First-principles data

Compound	Case	Functional	Remark	Energy required to fully detach neutral Si without re-optimisation of any atomic positions [eV]
clean Si(100) surface with the p(2×2) buckled-dimer reconstruction	recoil ejection of Si from the surface, kick 50° from the outward normal at a random open azimuth to the Si atom, which has 3 Si-Si bonds to the surface and is outermost, 1.18 nm² cell at 0 K	PBEsol on r2SCAN geometries	the same calculation in r2SCAN missed its lab check on differences between elements' cohesive energies	6.44